Simulation summary

interstitial Zr inside the layer in free-standing monolayer ZrNCl (β)
functional: hybrid DFT (HSE06)
remark: a further charge may be stable; a charge is only barely stable
charge state with the lowest formation energy at midgap EF: 2 e
most positive thermodynamically stable charge: 2 e
q_min (stable charge states): 0.00 e

substitutional Mo at the W site in a freestanding 2H-WS2 monolayer under a compressive biaxial strain of 2%
functional: dielectric-dependent range-separated hybrid r²SCAN
remark: a charge is only barely stable
charge state with the lowest formation energy at midgap EF: 0.00 e
most positive thermodynamically stable charge: 0.00 e
q_min (stable charge states): -1 e